* ordered HgS0.25Te0.75 (P-43m): GGA-PBEsol K_0 45 GPa